Calculated properties

free-standing Hf0.5Zr0.5O2 slab (parent phase: tetragonal P42/nmc, orientation: (101), cation layers: 5), indexed with a = 3.6 Å, b = 3.6 Å, c = 5.2 Å, Hf and Zr on alternating planes, each surface with 1 added O in peroxide form per 45 Å² by LDA on r2SCAN+rVV10 geometries (remark: not checked against measurements; the bare film is only metastable) -> energy to add oxygen from O2 to the adsorbate-free film as peroxide, per added atom (negative if downhill) -0.502 eV
free-standing ZrO2 slab (parent phase: polar orthorhombic Pca21, orientation: (011), cation layers: 6), polar axis [001], adsorbed species: OH⁻ (positive face) and H⁺ (negative face), 1 each per 38 Å² by r2SCAN on r2SCAN+rVV10 geometries (remark: not checked against measurements; the bare film is only metastable) -> ΔE per surface charge pair added by H2O uptake, vs. the bare slab (negative if favorable) -2.992 eV